Simulation summary

We ran DFT-PBEsol on Al1 As2 Ga2 Sb1 [P3m1, trigonal] (remark: without LO-TO splitting) and found that its top optical phonon is 360 cm-1.
We ran DFT-PBE on perovskite CsCdF₃ ((001) in-plane biaxial strain of -0.8%) and found that its calculated smallest direct gap is 4.192 eV.
We ran HSE06@PBE on a freestanding sheet of S1 Se1 Sn1 (biaxial strain ε_∥ = +6%) (remark: doubtful) and found that its ionization energy is 7.0 eV.
When Ag3 Sn1 [Pm3̄m, cubic] (same cell size and shape as Pt₃Sn) is calculated with DFT-r2SCAN, the density of states within about 0.2 eV of the Fermi level is 0.255 states/eV per atom and the mean Fermi velocity is 12.84 10⁵ m/s.